We ran SOGGA11 on ordered AlP0.6Sb0.4 in Imm2 (remark: doubtful: it includes the strain energy of another functional's geometry) and found that its E_form is -0.51 eV per atom.
We ran LDA on Ag3 Ru5 in Amm2 (lattice parameters set to Ru5Rh3 values) and found that its calculated E_gap is 0.00 eV.
We ran GGA-PBEsol on ordered AlP0.4As0.6 in I-4m2 (remark: without LO-TO splitting) and found that its highest-frequency Γ mode without LO–TO splitting is 439 cm-1.
When Al2 Cu1 Hf1 in P4/mmm is calculated with PET-OMat-S (machine-learned potential), the GH is 65.05 GPa, the modulus of elasticity (Hill average) is 163.6 GPa, the second-order elastic constant C11 is 174.9 GPa, the second-order elastic constant C12 is 76.63 GPa, the second-order elastic constant C13 is 83.03 GPa and the second-order elastic constant C33 is 175.5 GPa.
When MgHgS2 in I41/amd is calculated with PET-OMAD-S (machine-learned potential), the bulk modulus B is 72 GPa.
We ran PBEsol+DMFT on Mg1 Mo2 N4 Zn1 in P-3m1 and found that its largest persistent d-electron local moment in the paramagnet is 0.000 μB and its largest instantaneous d-electron local moment is 1.655 μB.
When TaNb2Mo3 in Amm2 is calculated with r²SCAN, the theoretical density is 10.85 g/cm³, the average nearest-neighbor distance is 2.734 Å, the a-axis length is 3.210 Å, the unit cell dimension b is 4.599 Å, the c is 13.57 Å and the mean bond length between the Ta site and its 14 nearest neighbours is 2.989 Å.
When ZrHfNb2N4 in P3m1 is calculated with r²SCAN, the near-Fermi-level density of states (DOS, window half-width ≈ 0.2 eV) is 0.262 states/eV per atom.
We ran GGA-PBEsol on Au4Cu in I4/mmm and found that its elastic Debye temperature θD is 169.2 K.
When MoGa in Cmcm is calculated with HSE12, the calculated E_gap is 0.00 eV.
When BaMgO2 in P4/mmm is calculated with r²SCAN, the atomic volume is 16.7 Å³ per atom.
We ran SevenNet-0 (machine-learned potential) on SrZn3Ag2 in P6/mmm and found that its second-order elastic constant C44 is 13.72 GPa, its Voigt-Reuss-Hill Poisson ratio ν_VRH is 0.373, its longitudinal sound velocity vl (polycrystalline) is 3.325 km s⁻¹, its vt (polycrystal) is 1.498 km s⁻¹ and its elastic Debye temperature θD is 183.7 K.
We ran GGA-PBEsol on H6 Na1 Rb2 Rh1 in P-3m1 and found that its static dielectric constant ε0 is 6.3.
When Au1 Ta3 in Pm-3n (lattice parameters set to Hf3Au values) is calculated with r²SCAN, the near-Fermi-level density of states (DOS, window half-width ≈ 0.2 eV) is 1.374 states/eV per atom.
We ran HSE06 on I6 Rh1 Tl1 Zn1 in P312 (lattice parameters set to TlCdRhI6 values) and found that its lowest zone-center optical phonon frequency (negative if imaginary) is 16.07 cm-1.
We ran r2SCAN0 on Cs2RbTlCl4 in I4/mmm (-1% uniaxial strain along [001]) and found that its calculated E_gap is 5.94 eV.
We ran r2SCAN+D4 on C2 N4 Si1 in Pn-3m (at a pressure of 2 GPa) and found that its lowest zone-center optical phonon frequency (negative if imaginary) is -130.6 cm-1, its mean high-frequency relative permittivity is 2.480, its direction-averaged n(0) is 1.575 and its extraordinary minus ordinary refractive index is 0.000.
We ran PET-OMat-S (machine-learned potential) on Ba2N2Cl in C2/c and found that its E_form is -1.28 eV per atom.
We ran HSE06 on Cu2 S4 Si1 Sr1 in I-42m ((001) plane strained biaxially by +2.4%) and found that its lowest zone-center optical phonon frequency (negative if imaginary) is 43.54 cm-1.
When ilmenite CdSnO3 (uniaxial strain ε = +1.5% along [11-20]) is calculated with r²SCAN, the calculated E_gap is 1.74 eV. In the lab, unstrained CdSnO3 (ilmenite, R-3) shows a band gap of 3.07 eV.
When CsCdHgGaSe4 in C2 is calculated with GGA-PBEsol (remark: doubtful), the mean high-frequency relative permittivity is 6.636 and the direction-averaged n(0) is 2.576.
When F6 W1 Zn1 in P312 is calculated with GGA-PBEsol (remark: doubtful: a missing or small moment may come from starting with too little spin, or none), the lowest zone-center optical phonon frequency (negative if imaginary) is 112.2 cm-1.
When Co1 Mn1 Te1 in F-43m is calculated with r²SCAN, the lowest zone-center optical phonon frequency (negative if imaginary) is 184.7 cm-1.
When Ge2 Ir1 in Pnnm is calculated with HSE12s, the lowest zone-center optical phonon frequency (negative if imaginary) is 69.14 cm-1.